With CCSD(T)//PBE0-D3(BJ), we obtain for the gas-phase reaction Zr(NMe2)(OH)3 → Zr(OH)3 + NMe2 (remark: not checked against measurements) a bond dissociation enthalpy at 298 K of 359.0 kJ/mol.